DFT results

With GGA-PBEsol, we obtain for Hf3TaMn4 (#123) (remark: without LO-TO splitting) a highest phonon wavenumber at q = 0 (without LO–TO splitting) of 264 cm-1.
Calculations on a Se-on-Te substitution (next to 2 In, 1 La and 3 Sr) in Sr2LaInTe4 (#10) (1 in 16) with GGA-PBEsol yield a substitution energy E_sub of -0.49 eV.
Calculations on S substituting for N (site 4 of 6) in AlB2N3 (Pm) (1 in 36) with DFT-LDA (remark: doubtful: it includes the strain energy of another functional's geometry) yield a substitution energy E_sub of 5.10 eV.
Calculations on a neutral B vacancy in Nb3Ru5B2 (P4/mbm) (40-atom cell) with HSE yield a D(E) averaged from about 0.4 eV below to about 0.4 eV above E_F of 0.228 states/eV per atom.
With r2SCAN+rVV10, we obtain for BaScAgS2Se(110) surface (#63) (7.7 Å film) an ionization potential (IP) of 4.74 eV.
Calculations on a Cs-on-Ba substitution in Ba2BiTaO6 (#12) (1 in 6) with PET-OMAD-S (machine-learned potential) yield a substitution energy E_sub of 3.05 eV.
Calculations on Zr3ScIr6In4 (Pm) with GGA-PBEsol yield a D(E) averaged from about 0.4 eV below to about 0.4 eV above E_F of 0.567 states/eV per atom and a ΔE_mix vs. R3m Sc2Ir3In2 and R3m Zr2Ir3In2 of 3.087 meV/atom.
Calculations on La4BiAsSe2 (#10) with GGA-PBEsol yield a D(E) averaged from about 0.4 eV below to about 0.4 eV above E_F of 0.449 states/eV per atom.